Computed values

According to PBE0, barium hexafluorogermanate (R3̄m) has a calculated least direct gap of 9.32 eV and a density of 4.77 g/cm³. Experiment gives it a density of 4.56 g/cm³.